First-principles data

## barium phosphide (I$\bar{4}$2d, no. 122), (001) face, terminated by 2 Ba, with 2 P beneath, from the bulk band edges
DFT-HSE06 results
electron affinity: 2.30 eV

## AuCu3-type ScIn3 (Pm-3m), neutral Sc vacancy, Sc-rich
DFT-r2SCAN results
formation energy: 1.53 eV